Calculated properties

When a surface Ge atom (bonded to 3 Ge, and to N of the adsorbate; 0.6 Å below the adsorbate-free surface's top heavy atom; one of 2 alike) beside intact adsorbed Hf(NMe2)4 on bare Ge(100), with buckled dimers (p(2×2)) (coverage 0.78 per nm²) is calculated with r²SCAN ΔSCF on r²SCAN+rVV10 geometries (remark: its lab check passed, but had no case like this; a 3p hole stands in for the 3d one), the EB(Ge 3d5/2) (adsorbate-free surface E_vac = 0, calibrated to one experimental line) is 33.97 eV, the germanium 3d5/2 core-electron binding energy shift (ΔCEBE) from the same level in the substrate is 0.17 eV, the initial-state part of BE(Ge 3d5/2) − BE(substrate Ge 3d5/2) is 0.07 eV and the Ge 3d5/2 final-state shift vs. the substrate line is 0.10 eV.